{"compound": "shorted MIM capacitor with a wurtzite Al0.67Sc0.33N(0001) dielectric and Mo(110) electrodes", "system": "8 cation planes thick, ordered alloy with zigzag chains of the rarer cation, bcc Mo strained to fit the film, abrupt single-domain model, with 1/3 H added for each outermost cation at its top interface, polarized away from the top interface", "method": "PBEsol on r2SCAN+rVV10 geometries", "remark": "not checked against measurements; includes any change in the interface's reconstruction", "H uptake energy of the interface relative to the stoichiometric interface and H2 at 0 K, uncorrected [eV per H added]": -0.09}